{"formula": "bare, unpassivated (-111) surface of the monoclinic polymorph of HfO2", "case": "Cl atom (in Cl3Si; bonded to Si) of the adsorbed product of the step SiCl3* → SiCl2* + Cl* (earlier: Si2Cl6 dissociates at its bond to SiCl3; SiCl3 = trichlorosilyl), surface coverage 0.76 nm⁻²", "xc": "HSE06 ΔSCF on r2SCAN+rVV10 geometries", "remark": "not checked against measurements; the product may have lower forms", "core-level Cl 2p3/2 binding-energy shift (relative to Cl bonded to Si in gaseous Si2Cl6) [eV]": -2.17}